DFT results

optB88-vdW//rev-vdW-DF2 predicts that CHCHCHCHCH* → CHCHCHCHC* + H* on Al/Ru-terminated RuAl(110) (remark: not checked against measurements) has a reaction energy at infinite separation of the adsorbed species of -0.59 eV. r²SCAN molecular dynamics predicts that the recoil ejection of SiCl from the surface of reconstructed NH2- and NH-terminated amorphous Si3N4 surface with 0.9 HCl/nm² added (outward-normal kick to SiCl (3× Si-N surface bonds, Si at −2.31 Å relative to the highest atom), 1.16 nm² cell area, 0 K, one trajectory, 31.97 eV recoil, fragment comprising the kicked atoms and ligands that remained bound to them, less any that dissociated) (remark: a learned potential made the glass) has a rise of the departing fragment at 44.96 fs of 3.52 Å and a rise of the departing fragment at 52.57 fs of 4.01 Å. r2SCAN meta-GGA predicts that a Zn atom (bonded to 4 O; to 5 O without the defect; 2.94 Å from the defect) at an O vacancy holding one H (charge -1; as H on metal; the missing O was bonded to 2 In and 2 Zn; nearest metals In at 1.4 Å, In at 2.3 Å, Zn at 2.4 Å, Zn at 3.1 Å and Zn at 3.1 Å) in a-In–Ga–Zn–O with cation ratio In:Ga:Zn = 2:1:3 (remark: not checked against measurements; a learned potential made the glass; it may ionize in a larger cell; metals trap two of the electrons, and in HSE06 such forms are almost never as stable as charge +1; without the cell's charged background, about 0.2 eV higher per unit of positive charge; with the core hole its sign may differ) has a Zn 1s binding energy shift in the initial-state approximation, relative to the Zn mean in the pristine film of 0.39 eV and an initial-state Zn 1s core-level binding energy shift relative to the same atom in the defect-free structure of 0.38 eV. HSE06 hybrid DFT gives Ho-substituted polar orthorhombic HfO2 with Ho on 6.25% of cation sites and 1.56% of the O sites vacant to compensate it (fully relaxed, one Hf30Ho2O63 special quasirandom structure (SQS), single-domain, x_1 along the long axis and x_3 along P, with P referenced to fluorite) (remark: not checked against measurements) an elastic modulus C44 of 92 GPa, an elastic modulus C55 of 79 GPa and an elastic modulus C66 of 120 GPa. PBEsol ΔSCF on HSE06 geometries gives an O atom (bonded to 4 Zr at 2.15 to 2.68 Å; 5.1 Å from the defect's centre; 5.1 Å into the amorphous ZrO2 from the other interface) at an O vacancy (charge 0; 5.6 Å into the amorphous ZrO2 from the interface) in a stack of amorphous Al2O3 capped with amorphous ZrO2 (remark: atoms' shifts narrowly missed their lab check; one small model of the interface) an O 1s BE shift vs. the same atom without the defect of -0.08 eV, an O 1s initial-state shift referenced to the same atom without the defect of -0.05 eV and a final-state contribution to the O 1s core-level shift relative to the same atom without the defect of -0.03 eV. RPA@PBEsol//r²SCAN+rVV10 gives the reaction HF(g) → HF(surface, split or whole) on initially clean α-Al2O3(1-102) surface after adsorption of 0.8 HF molecules per nm² (in-plane supercell area: 1.22 nm2) (remark: not checked against measurements) an average reaction energy from zero to this coverage of -2.05 eV. HSE06 at r²SCAN's lattice predicts that a defect pair of Mg replacing Si and Cl replacing C (MgSi–ClC) in 4H-SiC [P63mc] (4H polytype, charge state +1, point group Cs) (remark: the structure may be metastable in r2SCAN) has a mean Mg–C distance (defect Mg to 3 C neighbours) of 2.014 Å. r²SCAN+rVV10 predicts that the reaction 1/2 N2(g) → N(surface) on Rh(111) + 5.4 N/nm² (adsorbed on the bare surface) (in-plane supercell area: 0.75 nm2) (remark: this method missed its lab check; r2SCAN+rVV10's magnetism here may be an artefact) has an average reaction energy from zero to this coverage of -0.45 eV and a coverage-averaged reaction energy, 4.0 nm⁻² → this coverage of -0.31 eV.